Calculated properties

BiSbV₂O₈ (I4̄, No. 82) / HSE06 (remark: doubtful: the cell and its end members may not have kept one structure) / energy of mixing from BiVO4 and SbVO4 in the I41/a structure: 2.149 meV/atom